Calculations on surface decomposition of SiBrCl* to SiBr* + Cl* on the Si termination of NbSi<sub>2</sub>(10-12) with harmonic transition-state theory on rev-vdW-DF2 (remark: this method missed its lab check on barriers) yield a log10(k<sub>f</sub>/s⁻¹) at 200 °C of 10.0, a log10(k<sub>f</sub>/s⁻¹) at 300 °C of 10.4, a log10(k<sub>f</sub>/s⁻¹) at 400 °C of 10.7 and a common logarithm of the rate constant of the back reaction in s⁻¹ per site, at 300 °C and unit coverages of 3.0.
With transition-state theory on rev-vdW-DF2//r2SCAN+rVV10, we obtain for tetrakis(dimethylamido)hafnium adsorbed on a full inhibitor layer of bis(dimethylamino)dimethylsilane (bound by SiMe2(NMe2)2 + H* → SiC4H12N* + C2H7N; 1.7 per nm²), less one molecule per cell, on amorphous HfO<sub>2</sub> with 6.7 OH/nm² (slab cell with a surface area of 1.19 nm²) (remark: not checked against measurements; one patch of a glass that a learned potential made; with estimated vibrations) an Arrhenius activation energy E<sub>a</sub>,des for desorption of the intact molecule, T = 250 °C of 1.11 eV, a 150 °C rate constant for desorption as the intact molecule, as log10(k/s⁻¹) of 5.9, a 250 °C rate constant for desorption as the intact molecule, as log10(k/s⁻¹) of 8.4 and a 350 °C rate constant for desorption as the intact molecule, as log10(k/s⁻¹) of 10.1.
With RPBE on r2SCAN geometries, we obtain for a Pt-for-Ti substitution in hexagonal Ti<sub>5</sub>Si<sub>3</sub> in P6<sub>3</sub>/mcm, #193 (lowest of the nonequivalent sites, elemental-reference or zero-vacancy-energy bounds for the rich limits, equilibrium with other compounds disregarded) (remark: not checked against measurements; a lower electronic state may exist) a solution energy of Pt under Ti-rich conditions, relative to bulk Pt of 0.37 eV and a solution energy of Pt under Si-rich conditions, relative to bulk Pt of -0.83 eV.
With DFT-r2SCAN, we obtain for Si3N4 in P63/m (β-Si3N4-type structure, in tension along [2-1-10], other stresses relaxed) a lowest normal-mode frequency of a small supercell at tensile strain ε = 20% (centre-of-mass translations omitted, negative for an unstable mode) of 4.92 THz.